crystal	system	method	maximum restoring force on the O atom [eV/Å]	displacement of O along the outward surface normal at the maximum restoring force [angstrom]	exit angle relative to the surface normal as the oxygen breaks free [degrees]	kinetic energy of the outgoing oxygen atom transverse to the surface normal as it comes free [eV]	instantaneous kinetic energy of the substrate atoms as the O breaks clear [eV]	Δr$_{max}$ of the slab atoms as the ejected O comes clear [angstrom]
initially clean Al(110) with 4.4 O atoms added per nm²	recoil ejection of O from the surface, kick along the outward normal to the O atom, which has 2 O-Al bonds to the surface and is outermost, 0.90 nm² cell at 0 K, one trajectory after a recoil of 10.63 eV	r²SCAN molecular dynamics	5.91	0.89	34	0.17	0.40	1.44